Simulation summary

Crystal & System & Functional & Wiberg bond order from Bi to ammonia & Lowest Wiberg bond order from Bi to water & Highest Wiberg bond order from Bi to water \\
\hline
triply charged cation [Bi(NH3)3(H2O)3]³⁺ in water & roughly octahedral, singlet & ωB97M-V/SMD//B3LYP-D4 with no outer waters & 0.49 & 0.18 & 0.19 \\